{"compound": "La2LiO6Pd", "space_group": "P21/c", "method": "hybrid DFT (HSE06)", "largest magnitude of the magnetisation integrated over one Pd-centred atomic sphere [μ_B]": 0.32, "largest magnitude of the magnetisation integrated over one O-centred atomic sphere [μ_B]": 0.12}
{"compound": "9M-BaIrO3", "method": "hybrid DFT (HSE06)", "largest magnitude of the magnetisation integrated over one Ir-centred atomic sphere [μ_B]": 0.49, "largest magnitude of the magnetisation integrated over one O-centred atomic sphere [μ_B]": 0.15}